{"formula": "YP3O9 (yttrium polyphosphate)", "sg": "Cc, #9", "xc": "HSE06 hybrid DFT", "ε∞": 2.37, "refractive index n": 1.54, "birefringence": 0.023, "sub-gap reflectivity R": 0.045, "electronic polarizability [Å³ per formula unit]": 14.3}